{"compound": "monoclinic YRh2PtB", "space_group": "P2/m, monoclinic", "system": "Zr_Y, 1 out of 6", "method": "HSE06", "energy of substitution [eV]": 0.97}
{"compound": "orthorhombic TiPdSi", "space_group": "Pnma, orthorhombic", "system": "Ge_Si, 1 out of 8", "method": "r²SCAN", "energy of substitution [eV]": 0.40}